We ran HSE06 on r2SCAN+rVV10 geometries on anatase TiO2 co-doped with 1 Pb and 2 Ta on Ti sites per 16 formula units (lowest arrangement found, stress-free) (remark: the same calculation in r2SCAN+rVV10 missed its lab check; the rutile cell can't hold a distortion that may lower it; these methods wrongly put other TiO2 phases below rutile) and found that its energy relative to rutile is -111.2 meV per formula unit.